crystal, symmetry, method, result
TaCoSr2O6, Fm-3m, r²SCAN, median optical transition energy 6.163 eV
BiIn2P, P-4m2, DFT-LDA, formation energy per atom 0.00 eV atom⁻¹